Calculated properties

Calculations on In4AlSbP4 (Imm2) with PET-OMAD-S (machine-learned potential) yield a heat of formation of -0.21 eV/atom.
Calculations on Mg3CuZn2 (P4/mmm, No. 123) with PET-MAD-S 1.6 (machine-learned potential) (remark: doubtful: it relaxed to a cell whose proportions differ from the given one's by over 8%) yield a heat of formation of -0.09 eV/atom.
Calculations on SnHg3ZnTe5 (R3m, No. 160) with HSE06 yield a heat of formation of -0.27 eV/atom.
Calculations on LaHf2Hg3In6 (C2/m, No. 12) with PBEsol yield a heat of formation of -0.26 eV/atom.
With HSE06, we obtain for MoMn2Al (Fm-3m, No. 225) (remark: doubtful: it includes the strain energy of another functional's geometry) a heat of formation of -0.01 eV/atom.
Calculations on ordered Hf2Ge0.5Si0.5 (I422, No. 97) with r2SCAN+D3(BJ)-ATM yield a heat of formation of -0.77 eV/atom.
Calculations on Mo2WH3 (Cmcm, No. 63) with PBEsol yield a heat of formation of -0.06 eV/atom.
With MACE-MPA-0 (machine-learned potential), we obtain for WNi3MgZn (I4/mmm, No. 139) a heat of formation of -0.13 eV/atom.
Calculations on CsAuTe2Se (C2/c, No. 15) with r2SCAN yield a heat of formation of -0.54 eV/atom.
With r2SCAN, we obtain for MgScCo4 (F-43m, No. 216) a heat of formation of -0.19 eV/atom.
Calculations on MnCu8 (I4/mmm, No. 139) with rev-vdW-DF2 (remark: not the ground state; doubtful: it includes the strain energy of another functional's geometry) yield a heat of formation of 0.06 eV/atom.
Calculations on MgCdHgTe3 (P3m1, No. 156) with PBEsol yield a heat of formation of -0.44 eV/atom.